Simulation summary

| Formula | Symmetry | Theory | Mixing enthalpy with respect to R-3m Zr2GaC and R-3m Zr2GaB [meV/atom] |
|---|---|---|---|
| Ga2Zr4BC | P2/m, no. 10 | PET-OMAD-S (machine-learned potential) | 1.039 |